Simulation summary

Task: estimate the r²SCAN result for GaInAu2Te4 (I-42m, no. 121).
Answer: atomic volume 32 Å3/atom

Task: estimate the LDA result for LuLaP2 (R-3m, no. 166).
Answer: density of states within about 0.2 eV of the Fermi energy 0.125 states/eV per atom

Q: What does r²SCAN give for ZnMnHg2S2Se2 (P1, no. 1) (-1.5% biaxial strain in the (001) plane)?
A: The calculated Eg is 0.8 eV.

Task: estimate the MS0 result for HgTe (P63/mmc, no. 194) (on the lattice of PbTe).
Answer: density of states within about 0.2 eV of the Fermi energy 0.605 states/eV per atom and mean Fermi speed 4.908 10⁵ m/s

Q: What does r²SCAN give for MoNaCl6 (R-3, no. 148) (+1% uniaxial strain along [0001])?
A: The density of states within about 0.2 eV of the Fermi energy is 0.597 states/eV per atom, the spin polarization near the Fermi level is 100 %, the largest on-site spin moment is 0.838 μB, the energy difference ΔE with respect to the unstrained lattice is 0.148 meV atom⁻¹ and the uniaxial stress (tension positive) is 0.202 GPa.

Q: What does HSE06 give for Al2FeMn (P4/mmm, no. 123) (remark: doubtful: it relaxed to a cell whose proportions differ from the given one's by over 8%; without LO-TO splitting)?
A: The highest-frequency Γ mode without LO–TO splitting is 325 cm^-1.

Q: What does PBEsol give for Al3BN2P2 (P-4m2, no. 115)?
A: The Voigt–Reuss–Hill shear modulus is 92.64 GPa, the Young's modulus (Voigt–Reuss–Hill average) is 230.8 GPa, the C11 is 300.9 GPa, the C12 is 45.43 GPa and the C13 is 115.2 GPa.

Q: What does r²SCAN give for In3PAsN (Imm2, no. 44)?
A: The ΔEf is -0.1 eV/atom.